Computed values

LDA gives tetragonal AlCo2Ga(110) (P4/mmm) (film thickness 6.1 Å) (remark: doubtful: it includes the strain energy of another functional's geometry) a γ_surf of 2.40 J m⁻².